CsNbTe3 (P63/mmc) was studied in r2SCAN+rVV10, where its density equals 5.69 g/cm^3, its decomposition energy (negative if stable) equals 26 meV/atom, its E$_{coh}$ per atom equals 3.78 eV atom⁻¹ and its total density of states (TDOS) at E$_F$ equals 0.43 per eV per atom.

K3 Mo1 O5 (P$\bar{3}$m1) was studied in r2SCAN+U, where its density equals 2.76 g/cm^3 and its decomposition energy (negative if stable) equals 71 meV/atom.

ordered Na$_{0.5}$Li$_{0.5}$ZnAs (I$\bar{4}$2d) was studied in DFT (r2SCAN), where its density equals 4.57 g/cm^3, its decomposition energy (negative if stable) equals 85 meV/atom and its E$_{coh}$ per atom equals 2.39 eV atom⁻¹.

B1 Pt27 Sc9 (P6$_3$/mcm) (nonmagnetic calculation) was studied in DFT (r2SCAN), where its density equals 16.31 g/cm^3, its E$_{coh}$ per atom equals 6.39 eV atom⁻¹ and its total density of states (TDOS) at E$_F$ equals 0.605 per eV per atom.